Simulation summary

crystal & symmetry & case & theory & remark & shortest V-V distance (among the unstrained crystal's neighbours, at the highest stress) [Å] & longest V-V distance (among the unstrained crystal's neighbours, at the highest stress) [Å] \\
\hline
vanadium & Im-3m, no. 229 & [100] tensile deformation with full transverse and shear relaxation & r²SCAN & past the first instability in r2SCAN & 2.66 & 3.50 \\